vdW-DF2 run on BaRaCaWO6 [F-43m] (remark: doubtful) finished: hole effective mass (harmonic mean over directions) = 2.098 m0
WC run on MgTiRhTl [No. 216] finished: E_form = -0.2 eV atom⁻¹
GGA-PBEsol run on Au3InSnBi [No. 146], [11-20]–[1-100] shear strain: +1.8% finished: lowest zone-centre optic mode frequency (negative when imaginary) = 33.17 cm⁻¹
r²SCAN run on A15 Zr3Sn (remark: doubtful) finished: electrical resistivity at 300 K = 99 uOhm cm